At the PBEsol level, ScZrZn2 in No. 123 shows an elastic Debye temperature θ_D of 333.9 K.
At the HSE06 level, a neutral vacancy on the In sublattice (VIn) (next to 4 Sb) in In3Ga3PSb5 in No. 25 (24-atom supercell, elemental reference states) (remark: doubtful: it includes the strain energy of another functional's geometry) shows a formation energy E_f of 2.87 eV.
According to revTPSS, Ge substituting for Al (GeAl) (next to 3 Mg and 6 Y) in MgYAl in No. 157 (1 of 9 replaced) (remark: doubtful: it includes the strain energy of another functional's geometry) has a ΔE_sub of -1.23 eV.
According to r2SCAN+SOC, Zr substituting for Ca in CaIr2Sn2 in Cmme (1 in 6) has a D(E) averaged from about 0.4 eV below to about 0.4 eV above E_F of 0.412 states/eV per atom.
At the SevenNet-0 (machine-learned potential) level, Fe4CoNi15 in No. 123 shows an elastic stiffness c44 of 81.38 GPa and a ν_VRH of 0.354.
At the LDA level, Rh3Cu5 in No. 65 (remark: doubtful) shows a total magnetic moment per atom of 0.01 μB/atom.
At the r2SCAN level, the (010) surface of VRuO3 in P-1 (12.7 Å film) (remark: doubtful) shows an average nearest-neighbor distance ⟨d_NN⟩ of 1.910 Å, a film thickness measured between the outermost atomic centers of 12.30 Å and a shortest interatomic distance d_min of 1.707 Å.
At the r2SCAN+rVV10 level, Pb substituting for Sb (4-fold site) in BaPdZnSb2 in Cmme (1 in 12) shows a D(E) averaged from about 0.4 eV below to about 0.4 eV above E_F of 0.271 states/eV per atom.
According to PET-OMat-S (machine-learned potential), Sc5AgSe4S4 in No. 44 has a formation energy from the elements of -1.59 eV/atom.
According to PET-OMat-S (machine-learned potential), ordered InCuHfSe0.5S2.5 in No. 6 has a Voigt–Reuss–Hill shear modulus of 19.83 GPa, a Hill-averaged Young's modulus of 50.61 GPa, a highest Γ-point phonon frequency of the simulation cell of 317.6 cm-1, a formation energy referenced to the P21/m phases of InCuHfSe3 and InCuHfS3 of 7.696 meV per atom, a ν_VRH of 0.276 and a longitudinal sound speed in the polycrystalline material of 3.330 km/s.
At the r2SCAN+rVV10 level, Tl4ZrS4 in C2/m shows a unit cell dimension a of 13.95 Å, a unit cell dimension b of 3.846 Å and a c-axis length of 10.43 Å.
At the r2SCAN level, a (0001) thin film of CoPd (thickness ≈ 8 Å, indexed as {111} in the underlying cubic cell, Ru substituted for the outermost Pd) shows a calculated VBM–CBM gap of 0.00 eV.
According to HSEsol, the (100) face of Zr2Pt2Ga in No. 15 (17.7 Å slab) (remark: doubtful: it includes the strain energy of another functional's geometry) has a surface energy γ of 2.19 J m⁻².
At the rSCAN level, Ta substituting for Bi (TaBi) in rhombohedral BiAlO3 in No. 161 (1 of 8 replaced) (remark: doubtful: it includes the strain energy of another functional's geometry) shows a ΔE_sub of 0.19 eV.
According to PET-OMAD-S (machine-learned potential), In4Pb3GeTe4 in No. 6 (remark: doubtful: it includes the strain energy of another functional's geometry) has a formation energy referenced to the R-3m phases of InGeTe and InPbTe of 4.067 meV per atom.
At the HSE06 level, GaB5N6 in No. 189 (remark: doubtful: it includes the strain energy of another functional's geometry) shows a formation energy referenced to the P-6m2 phases of BN and GaN of 160.1 meV per atom.
At the r2SCAN level, a neutral F interstitial in GaAl6P6As in R3m (42-atom cell, from the pure elements) shows a formation energy E_f of -2.00 eV.
According to HSE12s, a (110) thin film of Pt8Pd (parent-cubic {100} orientation, with a thickness of about 12 Å) has an E_vac − E_F of 5.83 eV.
According to PBEsol, the (100) face of Sc6RuCo in No. 139 (8.9 Å slab) has a D(E) averaged from about 0.2 eV below to about 0.2 eV above E_F of 1.387 states/eV per atom, a DOS spin polarization near E_F of 9.38 % and a highest spin magnetic moment among all atomic sites of 0.231 Bohr magnetons.
According to r2SCAN, the (100) surface of MgAg2GeTe4 in I-42m (9.5 Å film) has an electron affinity of 4.87 eV.
According to r2SCAN, NbWCo3Ni3 in No. 38 has a V/N of 11.6 Å3/atom.
According to r2SCAN, ordered Si0.375Ge0.625 in No. 8 has an average distance d_avg from Si to the 4 nearest atoms of 2.405 Å and an average distance d_avg from Ge to the 4 nearest atoms of 2.419 Å.
At the r2SCAN+rVV10 level, a neutral vacancy on the N sublattice (VN) (next to 2 In, 3 Sc and 1 Y) in YSc3In2N6 in No. 38 (24-atom supercell, elemental reference states) (remark: doubtful: it includes the strain energy of another functional's geometry) shows a formation energy E_f of 2.96 eV.
At the r2SCANh level, Al4CO4 in No. 36 shows a calculated largest spacing between adjacent energy levels near the Fermi level of 5.049 eV and a calculated energy of the lowest unoccupied state relative to the highest occupied state of 5.049 eV.
At the TM level, the (100) face of Na2HgSnSe4 in No. 82 (10.1 Å slab) shows an electron affinity of 3.56 eV.
At the r2SCAN level, BSi2P in No. 122 shows an elastic Debye temperature θ_D of 834.9 K.
According to r2SCAN, the (010) face of Ag5Cu in No. 8 (5.6 Å slab) has an average nearest-neighbor distance ⟨d_NN⟩ of 2.646 Å, a film thickness measured between the outermost atomic centers of 4.291 Å and a shortest interatomic distance d_min of 2.473 Å.
At the HISS level, Ti substituting for Sc (TiSc) in Sc4Ir7Ge6 in No. 229 (1 of 8 replaced) shows a D(E) averaged from about 0.4 eV below to about 0.4 eV above E_F of 0.331 states/eV per atom.
According to r2SCAN+D4, the (001) face of LiBa2AlS4 in No. 11 (15.6 Å slab) has an electron affinity of 1.44 eV.
At the OFR2 level, Ge substituting for S in zinc-blende CdS in F-43m (1 in 16) (remark: doubtful: it includes the strain energy of another functional's geometry) shows a ΔE_sub of 4.00 eV.
According to HSE06, the (001) face of Y4CoPd in No. 15 (10.2 Å slab) (remark: doubtful: it includes the strain energy of another functional's geometry) has a surface energy γ of 1.07 J m⁻².
According to HSE06, a two-dimensional (2D) nanosheet of CrAlSe3 in No. 36 (2L) has a calculated VBM–CBM gap of 1.34 eV.